DFT results

| formula | space group | theory | theoretical band gap [eV] |
|---|---|---|---|
| TcUCd₂O₈ | Cmmm | hybrid DFT (HSE06) | 1.83 |